First-principles data

At the hybrid DFT (HSE06) level, K3S3O11H [P21/c] shows a calculated direct band gap of 7.33 eV and a calculated band gap including spin-orbit coupling of 7.33 eV.

According to hybrid DFT (HSE06), Np3YBa4O12 [C2/m] has a calculated direct band gap of 2.46 eV.

At the hybrid DFT (HSE06) level, AuMnK2S4 [Fddd] shows a calculated direct band gap of 0.18 eV.

According to hybrid DFT (HSE06), Bi2CaSe4 [R-3m] has a calculated direct band gap of 1.31 eV, a calculated band gap including spin-orbit coupling of 0.56 eV and a calculated minimum direct band gap with spin-orbit coupling of 0.56 eV.

According to hybrid DFT (HSE06), Na2CeMnS4 [Imma] has a calculated direct band gap of 1.39 eV.

At the DFT (r2SCAN) level, Fr2Rb3IO6 [C2/m] shows a calculated direct band gap of 2.16 eV, a calculated band gap including spin-orbit coupling of 2.14 eV and a calculated minimum direct band gap with spin-orbit coupling of 2.17 eV.

At the hybrid DFT (HSE06) level, Zn2K2O3 [C2/m] shows a calculated direct band gap of 3.10 eV and a calculated band gap including spin-orbit coupling of 3.10 eV.

At the hybrid DFT (HSE06) level, eriochalcite (CuCl2·2H2O) shows a calculated direct band gap of 3.66 eV.